Calculated properties

[r2SCAN+U] LaCoO3 (C2/c): largest atomic moment = 2.90 μB